Calculated properties

Task: estimate the r²SCAN+rVV10 result for 2D In₂Se₃ (monolayer, structure type α-In₂Se₃) (uniform polarization reversal at fixed lattice, starting with the fourfold metal below and sixfold above, s is the path length over all atoms) (remark: not checked against measurements).
Answer: height of the middle anion above the metals' mean at s = 0.27 Å 0.41 Å, height of the middle anion above the metals' mean at s = 0.55 Å 0.39 Å, height of the middle anion above the metals' mean at s = 0.83 Å 0.36 Å, height of the middle anion above the metals' mean at s = 1.12 Å 0.31 Å, height of the middle anion above the metals' mean at s = 1.41 Å 0.26 Å and height of the middle anion above the metals' mean at s = 1.69 Å 0.19 Å

Task: estimate the r²SCAN+rVV10 result for an α-In2Se3-type monolayer of Ga2Se3 (at -4% biaxial strain, uniform polarization reversal at fixed lattice, starting with the fourfold metal below and sixfold above, s is the path length over all atoms) (remark: not checked against measurements).
Answer: height of the middle anion above the metals' mean at s = 0.27 Å 0.34 Å, height of the middle anion above the metals' mean at s = 0.54 Å 0.32 Å, height of the middle anion above the metals' mean at s = 0.82 Å 0.29 Å, height of the middle anion above the metals' mean at s = 1.11 Å 0.25 Å, height of the middle anion above the metals' mean at s = 1.4 Å 0.19 Å and height of the middle anion above the metals' mean at s = 1.71 Å 0.12 Å